Calculated properties

Compound  Symmetry  Case  Functional  Result
YScInN3  P3m1  -3% biaxial strain in the (0001) plane  PET-OMAD-S (machine-learned potential)  volume 12.1 Å³ per atom
HgZn7S6Te2  P3m1  +3% biaxial strain in the (0001) plane, other dimensions held  EV93  computed band gap 0.58 eV